crystal	space group	theory	result
lutetium monogermanide	Cmcm	PBEsol	V/N 20.4 A^3/atom
Rh8Fe2ScZrMg4	I4/mmm	PBEsol	DOS near E_F (about ±0.4 eV) 0.468 states/eV per atom; degree of spin polarisation around E_F 9.92 %; maximum local spin moment 3.120 μ_B